{"formula": "cubic diamond (carbon)", "case": "W_C defect, overall spin moment 0 μB when the defect charge is +2, 1 μB when it is +1", "xc": "hybrid DFT (HSE06)", "trap level Et − Ev (+2/+1) [eV]": 0.42, "trap depth Ec − Et (+2/+1) [eV]": 4.88}
{"formula": "amorphous ZrO2", "case": "reaction Zr-O + HBr → Zr-Br + H-O of one molecule with one Zr-O bond, at one 1.96 Å bond picked for a low transition state, with the attacked Zr bonded to 6 O, and the leaving O to 2 Zr at an angle of 146° to the bond", "xc": "r2SCAN+rVV10", "remark": "this method missed its lab check on reaction energies; a learned potential made the glass; other bonds change too; the search is unsure in glasses with a metal", "Gibbs free energy of reaction at 25 °C with each gas at 1 bar [eV]": 0.69, "Gibbs free energy of reaction at 400 °C with each gas at 1 bar [eV]": 1.32, "Gibbs free energy of reaction at 900 °C with each gas at 1 bar [eV]": 2.14}
{"formula": "ZnTe", "sg": "F-43m", "case": "Al on Zn's site next to interstitial H, in its lowest form at each charge", "xc": "DD-r2SCAN", "remark": "the pair may not be bound; not checked against measurements", "minimum principal component of the elastic dipole tensor, charge state +2, Fermi level at the valence band maximum (positive for expansion) [eV]": 8.0, "middle principal elastic dipole moment at charge +2, Fermi level at VBM (sign convention: positive expands the crystal) [eV]": 8.1, "largest eigenvalue of the defect force-dipole tensor at charge +2, with the Fermi level at the valence band edge (positive when the defect expands the lattice) [eV]": 10.0}
{"formula": "bixbyite scandium(III) oxide", "case": "F_O–Al_Sc complex, ground-state structure at each charge state q", "xc": "DD-r2SCAN", "remark": "not checked against measurements", "relaxation volume in charge state +1 with the Fermi level at the valence band maximum [Å3]": -6.9, "ΔV_rel (q = +1, EF = EC) [Å3]": -5.6, "lower bound over defect orientations of the formation energy change per unit tensile biaxial strain in the (001) plane, charge +1, Fermi level at VBM [meV/%]": 67, "upper bound over defect orientations of the formation energy change per unit tensile biaxial strain in the (001) plane, charge +1, Fermi level at VBM [meV/%]": 107, "strain derivative of the defect formation energy for uniaxial stress along [110] (tensile strain positive), charge state +1, EF at the VBM, minimum over defect orientations [meV/%]": 12, "maximum strain derivative of the defect formation energy over orientations, uniaxial tension along [110], charge state +1, Fermi level at the VBM [meV/%]": 66}
{"formula": "the reaction RhCl3* → RhCl2* + Cl* on Rh(111) precovered with 7.0 CH3 per nm²", "case": "1.01 nm² cell", "xc": "harmonic transition-state theory on r2SCAN+rVV10//rev-vdW-DF2", "remark": "the same calculation in rev-vdW-DF2 missed its lab check on clean surfaces' barriers; the saddle has no imaginary mode on a rigid slab; the slab's lower magnetic state isn't used; may be too fast, as any rise to the separated fragments isn't counted", "lg(k_fwd/s⁻¹) at 200 °C": 5.1, "lg(k_fwd/s⁻¹) at 300 °C": 6.3, "lg(k_fwd/s⁻¹) at 400 °C": 7.2, "log10(reaction probability per collision from the gas) at 300 °C, site blocking by the layer ignored": 0.0}
{"formula": "bilayer of MoSiGeN4 (N-Ge-N-Mo-N-Si-N from the bottom) on MoSiGeN4 (N-Si-N-Mo-N-Ge-N from the bottom) in AbBcBbA BaAcAaB stacking", "case": "registry given bottom first, anions in caps", "xc": "HSE06 on r2SCAN+rVV10 geometries", "remark": "not checked against measurements", "valence band maximum at the Γ point with respect to the top-surface vacuum level [eV]": -5.536, "projected weight of the highest-energy valence band state on layer 1 from the bottom [%]": 50, "projected weight of the highest-energy valence band state on layer 2 from the bottom [%]": 50, "EC(K) − E_vac,top [eV]": -3.764, "CBM weight on layer 1 from the bottom [%]": 50, "CBM weight on layer 2 from the bottom [%]": 50}
{"formula": "bare W(110)", "case": "surface W atom (bonded to 10 W, and to O of the adsorbate; 0.1 Å above the adsorbate-free surface's top heavy atom) beside intact adsorbed MeSO3H, coverage 0.88 per nm²", "xc": "r2SCAN+rVV10", "remark": "at best metastable, as a reacted form is lower", "shortest W–W bond length [Å]": 2.76, "longest W-W bond distance [Å]": 3.20, "W–O bond length to the adsorbate [Å]": 2.15}
{"formula": "a 2-atom W cluster on bare GaN(10-10)", "case": "lowest form found, unreacted with the surface", "xc": "r2SCAN+rVV10", "remark": "this method missed its lab check; the intact adatom is only metastable; rests on an intact structure that is metastable against reacting with the surface", "energy gain per atom on clustering of isolated adatoms (positive if clustering is favourable) [eV]": 0.76, "dissociation energy for loss of one atom as an isolated adatom [eV]": 1.52}
{"formula": "amorphous Ga-Zn oxide (Ga:Zn = 1:2)", "case": "Ga atom (bonded to 4 O; 3.30 Å from the defect) at interstitial H (charge -1; as a hydroxyl; nearest metals Zn at 2.4 Å, Zn at 2.4 Å, Zn at 2.7 Å, Zn at 2.9 Å and Ga at 3.3 Å)", "xc": "DFT (r2SCAN)", "remark": "not checked against measurements; a learned potential made the glass; metals trap two of the electrons, and in HSE06 such forms are almost never as stable as charge +1; includes a lasting rearrangement of the glass; without the cell's charged background, about 0.2 eV higher per unit of positive charge; with the core hole its sign may differ", "Ga 1s BE shift (initial state only) vs. mean Ga BE of the defect-free film [eV]": -0.05, "Ga 1s binding energy shift without final-state effects, relative to the same atom in the absence of the defect [eV]": -0.05}
{"formula": "the gas-phase ligand exchange W(CH3)6 + Zn(C2H5)2 → W(C2H5)(CH3)5 + Zn(C2H5)(CH3)", "xc": "PBE0-D3(BJ)//ωB97X-D3(BJ)", "remark": "not checked against measurements", "singlet TS enthalpy at 298 K with respect to the isolated reactants (step 2 of 2) [kJ mol⁻¹]": 16.0}
{"formula": "SiO2", "case": "recoiling Si atom, α-quartz structure, bonded to 4 O, 180-atom cell at 0 K, kicked along [-0.06 -0.94 1 0.29], 48° from pointing at a bonded neighbour, on a line that passes 1.2 Å from the O atom 1.1 Å ahead, one trajectory after a recoil of 35.7 eV", "xc": "r2SCAN molecular dynamics", "PKA displacement at t = 3.59 fs [Å]": 0.54, "PKA displacement at t = 5.07 fs [Å]": 0.75, "PKA displacement at t = 7.46 fs [Å]": 1.04, "PKA displacement at t = 11.05 fs [Å]": 1.46, "PKA displacement at t = 17.09 fs [Å]": 2.08, "PKA displacement at t = 25.19 fs [Å]": 2.80}
{"formula": "amorphous In-Ga-Zn oxide (In:Ga:Zn = 2:1:3)", "case": "O atom (bonded to 1 In and 3 Zn; 2.63 Å from the defect) at an O vacancy holding two H (charge 0; as two H on metals; the missing O was bonded to 3 In and 1 Zn; nearest metals In at 2.0 Å, In at 2.1 Å, Zn at 2.5 Å, In at 2.6 Å and Zn at 3.2 Å)", "xc": "DFT (r2SCAN)", "remark": "not checked against measurements; a learned potential made the glass; with the core hole its sign may differ", "O 1s BE shift (initial state only) vs. mean O BE of the defect-free film [eV]": 0.45, "O 1s binding energy shift without final-state effects, relative to the same atom in the absence of the defect [eV]": -0.03}